Computed values

Q: What does r2SCAN meta-GGA give for RhCu5 [C2/m]?
A: The electrons per atom (filled shells, Rh 4d) is 8.7, the band centre from the Fermi level (filled shells, Rh 4d) is -2.17 eV, the electrons per atom (filled shells, Cu 3d) is 9.8 and the band centre from the Fermi level (filled shells, Cu 3d) is -2.74 eV.

Q: What does r2SCAN meta-GGA give for LiSr2NH2 [Pnma]?
A: The electrons per atom (filled shells, N 2p) is 4.9, the band centre from the valence band top (filled shells, N 2p) is -0.32 eV, the electrons per atom (filled shells, H 1s) is 1.6 and the band centre from the valence band top (filled shells, H 1s) is -2.80 eV.

Q: What does r2SCAN meta-GGA give for Er3CuSnS7 [P63]?
A: The electrons per atom (filled shells, Er 5d) is 1.8, the electrons per atom (filled shells, Cu 3d) is 9.7, the band centre from the valence band top (filled shells, Cu 3d) is -1.75 eV, the electrons per atom (filled shells, Sn 5s) is 1.2, the band centre from the valence band top (filled shells, Sn 5s) is -8.71 eV and the electrons per atom (filled shells, Sn 5p) is 1.9.

Task: estimate the r2SCAN meta-GGA result for SrPtCuAl5 [Imm2].
Answer: electrons per atom (filled shells, Pt 5d) 9.1, band centre from the Fermi level (filled shells, Pt 5d) -4.56 eV, electrons per atom (filled shells, Cu 3d) 9.7, band centre from the Fermi level (filled shells, Cu 3d) -4.08 eV, electrons per atom (filled shells, Al 3p) 2.3 and band centre from the Fermi level (filled shells, Al 3p) -3.55 eV

Q: What does r2SCAN meta-GGA give for Pr3NbO7 [Cmcm]?
A: The electrons per atom (filled shells, Pr 5d) is 1.2, the band centre from the valence band top (filled shells, Pr 5d) is -2.27 eV, the electrons per atom (filled shells, Nb 4d) is 2.5, the band centre from the valence band top (filled shells, Nb 4d) is -3.67 eV, the electrons per atom (filled shells, O 2p) is 4.9 and the band centre from the valence band top (filled shells, O 2p) is -1.84 eV.

Q: What does r2SCAN+rVV10 give for Sr2GaSnN [P21/m]?
A: The electrons per atom (filled shells, Sn 5p) is 3.6, the band centre from the Fermi level (filled shells, Sn 5p) is -1.93 eV, the electrons per atom (filled shells, N 2p) is 4.6 and the band centre from the Fermi level (filled shells, N 2p) is -2.79 eV.

Q: What does r2SCAN+rVV10 give for Ba2PtSb2 [C2/m]?
A: The electrons per atom (filled shells, Sb 5p) is 4.2 and the band centre from the Fermi level (filled shells, Sb 5p) is -2.01 eV.

Q: What does r2SCAN+rVV10 give for Ce3GaBr3 [Pm-3m]?
A: The electrons per atom (filled shells, Ga 4p) is 2.2, the band centre from the Fermi level (filled shells, Ga 4p) is -1.29 eV, the electrons per atom (filled shells, Br 4p) is 5.2 and the band centre from the Fermi level (filled shells, Br 4p) is -5.92 eV.